formula, case, method, remark, result
missing oxygen atom near the interface of o-Hf0.5Zr0.5O2(100) on a-SiO2, distance from interface 1 into the amorphous SiO2: 0.6 Å, TASK, one site in one model; shallow levels aren't counted; includes a wider rearrangement of the stack, stable charge q for EF at the VBM of orthorhombic Hf0.5Zr0.5O2 2 e
reaction Ru(dmpd)2* → Ru(CH3C(CH2)CHC(CH2)CH2)(dmpd)* + H* on Ru(10-15) precovered with 5.9 O per nm², "1.69 nm² cell, dmpd: 2,4-dimethylpentadienyl", harmonic transition-state theory on r²SCAN+rVV10//rev-vdW-DF2, "the same calculation in rev-vdW-DF2 missed its lab check on clean surfaces' barriers; the layer rearranges into a higher form than its reference, and a lower one may exist; the search may have missed a lower arrangement of the layer; may be too fast, as any rise to the separated fragments isn't counted", "log10 of the forward rate constant in s⁻¹ at 200 °C 7.9; log10 of the forward rate constant in s⁻¹ at 300 °C 8.7; log10 of the forward rate constant in s⁻¹ at 400 °C 9.3; log10 γ (reaction probability per gas-phase collision with the surface, no blocking by the layer, 300 °C) 0.0"
t-zirconia, iridium replacing zirconium (Ir_Zr), HSE06, this charge state isn't settled, "Δr(Ir) from the lattice site, q = +6 0.31 Å"
"hydroxylated wurtzite ZnO(0001), with 5.6 bridging OH per nm²", "surface O atom (bonded to H and Zn, and to In of the adsorbate; donating an H bond to O; 0.6 Å above the adsorbate-free surface's top heavy atom) beside the adsorbed product of the step O-InEt2* + H2O → O-InEt(OH)* + C2H6 (earlier: InEt3 binds at O-H and loses Et as C2H6), coverage 0.92 per nm²", r²SCAN ΔSCF on r²SCAN+rVV10 geometries, "its lab check passed, but had no case like this; the slab has an unscreened polarization field; the product may have lower forms", screening component of the substrate-referenced oxygen 1s binding-energy shift 1.00 eV
C_O-H complex near the a-Al2O3/a-InGa3Zn2O8 interface, distance from interface 1 into the amorphous InGa3Zn2O8: 5.9 Å, r2SCAN, one site in one model; includes a wider rearrangement of the stack; an unsure charge correction; the passivant doesn't stay bonded at the defect; not checked against measurements, "dissociation energy for release of a free H atom, defect charge q = +4 in both initial and final states 1.09 eV"
gaseous SiH2(OiPr), name: dihydrido(isopropoxo)silicon, G0W0@ωB97X-D3(BJ)//ωB97X-D3(BJ), not checked against measurements, "vertical ionization energy from occupied level 1 (counted from the HOMO, degenerate levels as one) 8.1 eV; vertical ionization energy from occupied level 2 (counted from the HOMO, degenerate levels as one) 11.1 eV; vertical ionization energy from occupied level 3 (counted from the HOMO, degenerate levels as one) 11.4 eV; vertical ionization energy from occupied level 4 (counted from the HOMO, degenerate levels as one) 11.8 eV; vertical ionization energy from occupied level 5 (counted from the HOMO, degenerate levels as one) 12.3 eV; vertical ionization energy from occupied level 6 (counted from the HOMO, degenerate levels as one) 13.2 eV"
"a single Na adatom on bare tetragonal W2N(001), of the β-Mo2N type", -, rev-vdW-DF2, "the surface is metastable, as it has a lower form", shortest adatom–N bond length at the saddle point of the hop with the lowest activation energy 2.99 Å; zTS − z_top(clean) for the lowest-barrier hop 2.51 Å; Bader charge at the saddle point for the most favorable hop 0.69 e; absolute Hirshfeld spin moment of the adatom at the saddle point of the easiest hop 0.00 μB
In adatom on bare RuAl(110), -, RPBE, the same calculation in r2SCAN+rVV10 missed its lab check on barriers, Ea for hopping along the fast-diffusion direction 0.229 eV; activation energy for adatom hopping in the second easiest direction 0.544 eV
amorphous In-Ga-Zn oxide (In:Ga:Zn = 1:3:2), "O atom (bonded to 1 Ga and 2 Zn; 3.74 Å from the defect) at an O vacancy (charge +2; the missing O was bonded to 2 Ga and 1 Zn; nearest metals Ga at 1.9 Å, Zn at 2.6 Å, Ga at 2.6 Å, Ga at 3.3 Å and Zn at 3.4 Å)", HSE06 on r²SCAN geometries, such values missed their lab check; a learned potential made the glass, oxygen-17 quadrupolar coupling C_Q 5.12 MHz
amorphous In-Zn-O with In:Zn = 1:1, "In atom (with a share of the trapped electrons; neighbours O at 2.07, 2.15, 2.31 and 2.58 Å; nearest metal In at 2.67 Å; 2.65 Å from the defect) at interstitial H (charge -1; as a hydroxyl; nearest metals In at 2.6 Å, Zn at 2.6 Å, In at 2.6 Å, In at 2.9 Å and Zn at 2.9 Å)", r²SCAN ΔSCF, "not checked against measurements; a learned potential made the glass; metals trap two of the electrons, and in HSE06 such forms are almost never as stable as charge +1; includes a lasting rearrangement of the glass; without the cell's charged background, about 0.2 eV higher per unit of positive charge", In 3d core-level binding energy shift relative to the In average in the defect-free film -0.03 eV
atomic H coadsorbed with a pre-existing N adlayer (11.8 atoms nm⁻²) on Si-terminated Mo3Si(110), periodic surface cell of 1.35 square nanometres, rev-vdW-DF2, "the surface itself rearranges; the layer rearranges into a higher form than its reference, and a lower one may exist; the layer has a lower arrangement that the search missed; may include a further rebuilding of the surface", minimum adsorbate–surface H–Si distance 1.49 Å
TiN(111) capped by a complete NH layer occupying the next N layer's sites, "reaction N-H* + Ta(NMe2)5 → N-Ta(NMe2)4* + HNMe2 (first ligand exchange), 0.93 nm² simulation cell", r²SCAN+rVV10, -, new Ta-N bond length in the product 1.99 Å